## orthorhombic Cr3Hf2ZrN6 (chromium hafnium zirconium nitride) [Amm2]
rSCAN results
D(E) averaged from about 0.4 eV below to about 0.4 eV above EF: 0.279 states/eV per atom
degree of spin polarisation around EF: 14.26 %
largest atomic spin magnetic moment: 2.866 μ_B